DFT results

IrRhZnSn (F-43m, No. 216)
functional: PBEsol
softest optical mode frequency at q = 0 (negative if unstable): 130.6 cm-1

ordered Cd<sub>0.5</sub>Zn<sub>0.5</sub>Te (Pmm2, No. 25)
functional: bond-order (force field)
softest optical mode frequency at q = 0 (negative if unstable): 35.49 cm-1